{"formula": "molybdenum disilicide (MoSi2)", "sg": "I4/mmm", "case": "cleavage along a (001) plane doped with Mn at Mo sites, C11b structure, 2.44 Mn per nm² or 1 per 4 primitive cells of the plane, neutral cell, cut between atomic planes 1.33 Å apart, with Si outermost on both sides", "xc": "PBEsol on rescaled r²SCAN geometries", "remark": "not checked against measurements; may be of another magnetic state", "change in relaxed work of separation per Mn atom (bulk-to-surface segregation energy, negative if embrittling) [eV]": -0.52, "relative change in relaxed work of separation with respect to the pure crystal [%]": -3.9, "relaxed W_sep (total for the two surfaces) [J m⁻²]": 5.07}